Simulation summary

compound, symmetry, system, theory, remark, result, lab value
Na4NpO5, "I4/m, no. 87", "neutral O vacancy (V_O) (6-fold site), 30-atom cell, from the pure elements", PBEsol, -, formation energy E_f 5.04 eV, -
ZrCoSi3, Cmmm, -, SevenNet-0 (machine-learned potential), -, bulk elastic modulus 118 GPa, -
BaAu3Ge, "C2/m, no. 12", "Zn substitutional on Au (Zn_Au) (4-fold site), 1 in 18", SevenNet-l3i5 (machine-learned potential), -, substitutional energy 0.29 eV, -
Cd3S2Se, "Fdd2, no. 43", "(010) face, 18.8 Å film", r2SCAN, -, ionization potential 6.17 eV, -
Sc2TiNi9, P4/mmm, "neutral B interstitial, 48-atom cell, from the pure elements", HSE06, doubtful: it includes the strain energy of another functional's geometry, formation energy E_f -2.49 eV, -
SrPtAuSn2, -, "slab cut parallel to the (100) plane, about 9 Å thick (on the ordered crystal's own axes), with Ge for the outermost Sn", WC, -, work function Φ 3.74 eV, -
Sr2Pd6Ga, C2/m, -, PET-OMAD-S (machine-learned potential), -, polycrystalline shear modulus in the Voigt-Reuss-Hill approximation 36.08 GPa; E_VRH 96.58 GPa; maximum phonon frequency at Γ (simulation cell) 251.6 cm^-1; Hill-averaged Poisson ratio 0.338; v_L (polycrystal) 4.105 km s⁻¹; transverse elastic wave velocity in the polycrystal 2.029 km s⁻¹, -
ordered Zr0.75Ti0.25Se0.25Te1.75, "P3m1, no. 156", "neutral Te vacancy (V_Te) (site 4 of 7), 36-atom cell, from the pure elements", rVV10, -, formation energy E_f 2.49 eV, -
Mg2MnPd3, "P-3m1, no. 164", "(10-10) face, 11.4 Å film", PBEsol, not the ground state; doubtful, spin polarization near the Fermi level -16.63 %, -
SrAlNbO5, C2/c, "Ta substituting for Nb, 1 in 4", r2SCAN, -, unit cell dimension a 6.873 Å; length of lattice vector b 9.129 Å; unit cell dimension c 7.438 Å; mean distance between the dopant and its 6 nearest neighbours 1.982 Å; ΔV/V (per-atom volumes) -0.008 %, -
In5Ga3TeSe7, Pm, -, r2SCAN, doubtful: it includes the strain energy of another functional's geometry, enthalpy of formation -0.62 eV/atom, -
La2RuZn4, "P4/nmm, no. 129", "(100) face, 7.1 Å film", PBEsol, -, DOS within ~0.2 eV of E_F 0.558 states/eV per atom, -
YNpSb2, P4/mmm, "(110) surface, 6.1 Å film", PBEsol+SOC, -, magnetic moment 0.91 μB/atom, -
Sr5SnSe6, C2/m, "(010) surface, 6.5 Å film", HSE06, -, ionization potential 3.54 eV, -
ordered AlGaSe2Te0.5S0.5, "P1, no. 1", -, PBEsol, -, mixing enthalpy with respect to Pmm2 Ga4Se4TeS and Pmm2 Al4Se4TeS 1.700 meV atom⁻¹, -
ScAuCuGa, F-43m, -, LDA, -, theoretical electronic band gap 0.00 eV, -
CaAg2Ga, Pnma, "(100) surface, 11.6 Å film", HSE06, -, work function Φ 2.71 eV, -
InGeBr3, R-3, "(10-10) surface, 8.4 Å film", PBEsol, -, theoretical electronic band gap 2.10 eV, -
2H-ZnS, -, -, r2SCAN, -, unit cell dimension a 3.806 Å; unit cell dimension c 6.245 Å, "a = 3.81, c = 6.23 Å (wurtzite)"
ScCoSn4, "Fmmm, no. 69", "Fe substitutional on Co (Fe_Co), 1 in 4", HSE06, "doubtful: the cells may be in different spin or electronic states, so their differences needn't come from the stated change", DOS within ~0.4 eV of E_F 0.395 states/eV per atom, -
Mg6LaCu2, "P4/mmm, no. 123", -, HSE06, "doubtful: the k-mesh, or the interpolation on it, may be too coarse", DOS within ~0.4 eV of E_F 0.465 states/eV per atom, -
InSbS, "Cm, no. 8", "ultrathin sheet, 1 layer", LDA, -, reciprocal of the direction-averaged inverse hole effective mass 0.888 m₀, -
BeAg2SiSe4, "I-4, no. 82", -, PBEsol, -, energy at which optical absorption first reaches 10 per micrometre 2.308 eV; reflectance R at λ = 589 nm 31.28 %; refractive index at a wavelength of 589 nm 3.525; k (589 nm) 0.206; refractive index at a wavelength of 193 nm 2.038; k (193 nm) 1.947, -
CuZn3Ga, "Cmcm, no. 63", "(010) face, 17.2 Å film", HISS, -, theoretical electronic band gap 0.00 eV, -